Computed values

orthorhombic Mg$_{5}$CdTe$_{3}$Se$_{3}$ (Pmm2) by DFT (PBEsol) => cell volume per atom 23 Å^3/atom
orthorhombic TaNbMo$_{8}$ (Cmmm) by rev-vdW-DF2 => cell volume per atom 16 Å^3/atom
Ti2WNbC4 (P4mm) by DFT (PBEsol) => cell volume per atom 10 Å^3/atom
monoclinic SnSi$_{4}$O$_{9}$ (C2) by MACE-MPA-0 (machine-learned potential) => cell volume per atom 11 Å^3/atom
orthorhombic Y$_{3}$C (Immm) by DFT-LDA => cell volume per atom 24 Å^3/atom
Ba4BiAsO8 (Cmmm), +1.5% uniaxial strain along [100] by DFT (PBEsol) => cell volume per atom 17 Å^3/atom
orthorhombic Al$_{4}$PSb$_{3}$ (Amm2) by PET-OMAD-S (machine-learned potential) => cell volume per atom 27 Å^3/atom
Y2ScInN4 (P4/mmm), -0.5% biaxial strain in the (001) plane by DFT (PBEsol) => cell volume per atom 13 Å^3/atom
trigonal CdHgZn$_{4}$Se$_{6}$ (P3m1) by DFT (PBEsol) => cell volume per atom 24 Å^3/atom
Pt2Zn4AlSi (P-6m2) by SevenNet-l3i5 (machine-learned potential) => cell volume per atom 16 Å^3/atom
InAl4P3As2 (I-4m2) by mBEEF => cell volume per atom 22 Å^3/atom
monoclinic AgBrCl (P2$_{1}$/m), -1% strain applied along the [010] axis by vdW-DF-C09 => cell volume per atom 25 Å^3/atom